formula & case & method & remark & result \\
\hline
an O vacancy near the interface of amorphous HfO2 on amorphous InGa3Zn2O8 & 2.0 Å into the amorphous HfO2 from interface 1, at a site bonded to 3 Hf + 1 Zn & hybrid DFT (HSE06) & one site in one model; one charge is only metastable; includes a wider rearrangement of the stack; a lower structure may be missing; this method missed its lab check & (+2/0) charge transition level above the a-InGa$_3$Zn$_2$O$_8$ VBM 4.65 eV; E$_C$ − E$_t$ (+2/0, a-InGa$_3$Zn$_2$O$_8$) -1.79 eV; (+2/0) charge transition level above the a-HfO$_2$ VBM 4.10 eV; E$_C$ − E$_t$ (+2/0, a-HfO$_2$) 1.45 eV \\
near-interface oxygen vacancy in a-Al$_2$O$_3$/a-InGa$_3$Zn$_2$O$_8$ & 6.5 Å into the amorphous InGa3Zn2O8 from interface 2, at a site bonded to 1 Ga + 2 In + 1 Zn & HISS & one site in one model; the glass itself may hold the carrier; a nearby site is lower; a lower state of another sort isn't counted; not converged with the cell's size; a lower structure may be missing; the same calculation in HSE06 missed its lab check & (+2/0) charge transition level above the a-InGa$_3$Zn$_2$O$_8$ VBM 3.40 eV \\